First-principles data

At the optB88-vdW//rev-vdW-DF2 level, the splitting of cyclo[CCH2CHCHCHCHCHCH] into cyclo[CCH2CCHCHCHCHCH] and atomic hydrogen on silicon-terminated PtSi(011) (all species adsorbed, axes b < a < c) (remark: not checked against measurements) shows a reaction energy (each species adsorbed separately) of 0.35 eV.
At the RPBE//rev-vdW-DF2 level, the dissociation step *CCN → *CN + *C on the Si-terminated (111) facet of NiSi2 (remark: not checked against measurements) shows a reaction energy (each species adsorbed separately) of 0.86 eV.
According to optB88-vdW//r2SCAN+rVV10, the reaction [C5H13O2Si]* + Ru(dmbd)(CO)3 → [C5H13O2Si]Ru(dmbd)(CO)2* + CO (Ru(dmbd)(CO)3 = tricarbonyl(2,3-dimethylbutadiene)ruthenium) at a full inhibitor layer of trimethoxy(propyl)silane (bound by Si(nPr)(OMe)3 + H* → SiC5H13O2* + CH4O; 2.8 per nm²), less one molecule per cell, on OH-terminated amorphous SiO2 (4.1 OH nm⁻²) (1.45 nm² cell) (remark: not checked against measurements; one patch of a glass that a learned potential made; the slab has a lower form) has a reaction energy (from the separated reactants to the adsorbed products) of 0.66 eV and a reaction energy (from the separated reactants to the separated products) of 0.86 eV.
At the RPBE//r2SCAN+rVV10 level, the etch step *PtF4 + *F → PtF5(g) (the Pt is an adatom, and takes F from the terrace) on Pt(111) with 0.9 F per nm² on its terrace (1.07 nm² cell) (remark: not checked against measurements; its electronic state is in doubt; the initial surface has a lower form; the open-shell product is less sure) shows a reaction energy (to the separated products) of 1.99 eV.
At the rev-vdW-DF2//r2SCAN+rVV10 level, the reaction MoCl5 → MoCl4* + Cl* at a full inhibitor layer of 2,2,6,6-tetramethyl-3,5-heptanedione (enol) (bound by Hthd → C11H19O2* + ½ H2; 1.3 per nm²) on bare Mo(110) surface (1.54 nm² cell) (remark: not checked against measurements; other bonds change too) shows a reaction energy (from the separated reactants to the adsorbed products) of -6.67 eV.
According to rev-vdW-DF2, the reaction SiF(CH3)3* → Si(CH3)3* + F* on Ir(111) (remark: not checked against measurements) has a reaction energy (each species adsorbed separately) of 0.64 eV.
According to rev-vdW-DF2, the dissociation of MoCl3* into MoCl2* and Cl* on Si-terminated hexagonal MoSi2(10-11) (remark: this method puts whole depositions too far uphill; the surface itself rearranges; a bond is so stretched that an adsorbate may be little more than its pieces) has a reaction energy (each species adsorbed separately) of -0.58 eV.
At the rev-vdW-DF2 level, the reaction Ni(CH3CH(CH2)NCHCHNCH(CH3)CH3)(iPr-dad)* → Ni(iPr-dad)* + CH3CH(CH2)NCHCHNCH(CH3)CH3* on Ni-terminated δ-Ni2Si(100) (axes b < a < c) (iPr-dad: 1,4-diisopropyl-1,4-diazabutadiene) (remark: this method puts whole depositions too far uphill) shows a reaction energy (each species adsorbed separately) of -0.70 eV.
According to optB88-vdW//rev-vdW-DF2, the reaction TiI4* + SiI3* → TiI3* + SiI4* on Si-terminated TiSi(210) (axes b < c < a) (remark: this method puts whole depositions too far uphill; an adsorbate has partly split) has a reaction energy (each species adsorbed separately) of 0.13 eV.
According to optB88-vdW//rev-vdW-DF2, the reaction Ta((CH3)3CN)(N(CH3)2)(NH3)* → Ta((CH3)3CN)(NH3)* + N(CH3)2* on N-terminated ε-TaN(10-11) (remark: this method puts whole depositions too far uphill) has a reaction energy (each species adsorbed separately) of 0.26 eV.
According to optB88-vdW//rev-vdW-DF2, the reaction CoH(tmeda)Cl* → Co(tmeda)Cl* + H* on Al/Co-terminated CoAl(110) (tmeda: tetramethylethylenediamine) (remark: this method puts whole depositions too far uphill; the program warned about an electronic state) has a reaction energy (each species adsorbed separately) of 0.00 eV.
According to rev-vdW-DF2//r2SCAN+rVV10, the etch step (*Ge)(*Si)SiCl2 + H(g) → (*Ge)SiHCl2 + *Si• (H• breaking the Si-Si back bond; once the site has reacted with 1 Cl2) on Si0.5Ge0.5(100)-(2×1), with one Cl on each dimer atom (1.22 nm² cell) (remark: not checked against measurements; includes the strain of a crowded layer; one random arrangement of the alloy; other bonds change too) has a reaction energy (from the separated reactants to the product) of -2.18 eV.
According to rev-vdW-DF2 on r2SCAN+rVV10 geometries, the reaction Si-N + H2O → Si-OH + H-N of one molecule with one Si-N bond in amorphous SiBCN with 8% H (modelled as Si28B24N54C8H10) (at one 1.72 Å bond picked as typical, with the attacked Si bonded to 3 N and 1 C, and the leaving N to 1 B and 2 Si at angles of 108° and 117° to the bond) (remark: the same calculation in r2SCAN+rVV10 missed its lab check on reaction energies; the glass is a bond-switching model; other bonds change too; this glass's gap and easiest reactions may be those of defects; the attacked bond doesn't fully break) has a reaction energy (from the free gas and the empty glass, negative if favourable) of 0.63 eV.
At the optB88-vdW//rev-vdW-DF2 level, the NiSi(010) surface step NH3(ad) → NH2(ad) + H(ad) (Ni/Si-terminated, cell edges b < a < c) (remark: not checked against measurements) shows a reaction energy (each species adsorbed separately) of -0.36 eV.
At the r2SCAN+rVV10 level, the reaction O-H* + SiMe3(NMe2) → O-SiMe3* + HNMe2 (first ligand exchange) on hydroxylated MgO (111) surface carrying 13.1 bridging OH per square nanometre (0.91 nm² cell) (remark: not checked against measurements; other bonds change too) shows a reaction energy (from the separated reactants to the separated products) of -0.84 eV, a reaction energy (from the separated reactants to the adsorbed products, before desorption) of -1.36 eV and a desorption energy of the gaseous product of 0.53 eV.
According to optB88-vdW//rev-vdW-DF2, CH3C(CH2)CH2* → CH3C(CH)CH2* + H* on the Al-terminated Al3Ta(110) surface (remark: not checked against measurements) has a reaction energy (each species adsorbed separately) of 1.19 eV.
At the RPBE//rev-vdW-DF2 level, the dissociation of adsorbed CHOH into adsorbed COH and H on Rh(111) (remark: not checked against measurements) shows a reaction energy (each species adsorbed separately) of -0.80 eV.
According to RPBE//rev-vdW-DF2, MoOCl* → MoO* + Cl* on the Si-terminated Mo3Si(110) surface (remark: this method puts whole depositions too far uphill) has a reaction energy (each species adsorbed separately) of 0.63 eV.
According to rev-vdW-DF2, the reaction W(CH3)Cl4* → WCl4* + CH3* on W(110) (remark: this method puts whole depositions too far uphill) has a reaction energy (each species adsorbed separately) of -0.60 eV.
At the ωB97M-V//r2SCAN+rVV10 level, the reaction MoO2(acac)2 → MoO2(acac)* + acac* (MoO2(acac)2 = bis(acetylacetonato)dioxomolybdenum) on amorphous WO3 with 4.1 OH/nm² (model of the native oxide on W) (1.46 nm² cell) (remark: not checked against measurements; one patch of a glass that a learned potential made) shows a reaction energy (from the separated reactants to the adsorbed products) of -1.87 eV.
At the rev-vdW-DF2 level, the reaction SiH3SiH* → SiH3* + SiH* on Co/Si-terminated CoSi(100) (remark: not checked against measurements) shows a reaction energy (each species adsorbed separately) of 0.22 eV.
According to r2SCAN+rVV10, the reaction O-[C3H9Si]* + Hf(MeCp)2Me(OMe) → O-Hf(MeCp)2(OMe)* + [C3H9Si]Me (Hf(MeCp)2Me(OMe) = methoxo(methyl)bis(methylcyclopentadienyl)hafnium) at a full inhibitor layer of (dimethylamino)trimethylsilane (bound by SiMe3(NMe2) + H* → SiC3H9* + C2H7N; 2.5 per nm²) on OH-terminated amorphous HfO2 (6.7 OH nm⁻²) (1.19 nm² cell) (remark: not checked against measurements; one patch of a glass that a learned potential made) has a reaction energy (from the separated reactants to the adsorbed products) of -0.44 eV and a reaction energy (from the separated reactants to the separated products) of -0.43 eV.
According to optB88-vdW//rev-vdW-DF2, the reaction CF3C(O)CC(CF3)O* → CF2C(O)CC(CF3)O* + F* on Cu(111) (remark: not checked against measurements) has a reaction energy (each species adsorbed separately) of 0.58 eV.
At the rev-vdW-DF2 level, the reaction Mo(NH2)Cl3* → Mo(NH2)Cl2* + Cl* on Mo/N-terminated β-Mo2N(001) (remark: this method puts whole depositions too far uphill) shows a reaction energy (each species adsorbed separately) of 0.15 eV.
According to rev-vdW-DF2, CH3* → CH2* + H* on the Al-terminated Al3Ti(110) surface (remark: not checked against measurements) has a reaction energy (each species adsorbed separately) of 0.15 eV.
At the rev-vdW-DF2//r2SCAN+rVV10 level, the reaction Al (adatom) + As (top layer) → Al (top layer) + As (adatom) (an adatom's exchange into the top layer) on clean Si(001)-2×1, with its top layer of As (2.36 nm² cell) (remark: not checked against measurements) shows a reaction energy of 0.46 eV.
At the rev-vdW-DF2//r2SCAN+rVV10 level, the reaction O-H* + GeCl4 → O-GeCl3* + HCl on a-Si2N2O surface with 1.7 NH2 nm⁻², 3.4 OH nm⁻² and 3.4 NH nm⁻² (1.18 nm² cell) (remark: not checked against measurements; its edge-sharing tetrahedra may be unusually reactive; one patch of a glass that a learned potential made; the adsorbed by-product has given its proton to another atom; the slab has a lower form) shows a reaction energy (from the separated reactants to the adsorbed products) of -0.42 eV and a desorption energy of the gaseous product of 0.40 eV.
According to rev-vdW-DF2//r2SCAN+rVV10, the etch step *AlBr + *Br → AlBr2(g) (the Al is an adatom, and takes Br from the terrace) on RuAl(110) with 4.0 Br per nm² on its terrace (1.00 nm² cell) (remark: not checked against measurements; its electronic state is in doubt; r2SCAN+rVV10's magnetism here may be an artefact) has a reaction energy (to the adsorbed product in its lowest form found) of 0.33 eV.
At the HSE06-D3(BJ)//r2SCAN+rVV10 level, the reaction Cl* + H* → HCl(g) (recombinative desorption) at neighbouring atoms of two dimers in one row (Si-Cl and Si-H) on otherwise hydrogen-terminated Si(001) 2x1 surface (2.36 nm² cell) (remark: not checked against measurements) shows a reaction energy (to the separated products) of 3.15 eV.
According to ωB97M-V//r2SCAN+rVV10, the reaction O-H* + APTES → O-Si(OEt)2(C3H8N)* + EtOH (APTES = (3-aminopropyl)triethoxysilane) on OH-terminated amorphous Al2O3 (7.2 OH nm⁻²) (1.11 nm² cell) (remark: not checked against measurements; one patch of a glass that a learned potential made; the slab has a lower form) has a reaction energy (from the separated reactants to the adsorbed products) of -2.83 eV, a reaction energy (from the separated reactants to the separated products) of -1.83 eV, a reaction energy (from the separated reactants to the separated products, with the surface annealed) of -2.10 eV and a desorption energy of the gaseous product of 1.00 eV.
According to rev-vdW-DF2, the reaction CoCp(CO)2* + O* → CoCp(CO)* + CO2* on Co(0001) (remark: this method puts whole depositions too far uphill) has a reaction energy (each species adsorbed separately) of 0.91 eV.
According to r2SCAN+rVV10, the reaction [C4H9S]* + Hf(NO3)4 → NO3* + [C4H9S]Hf(NO3)3 at a full inhibitor layer of butanethiol (bound by BuSH → C4H9S* + ½ H2; 5.7 per nm²), less one molecule per cell, on bare Ru(0001) surface (1.57 nm² cell) (remark: not checked against measurements) has a reaction energy (from the separated reactants to the separated products) of 1.93 eV.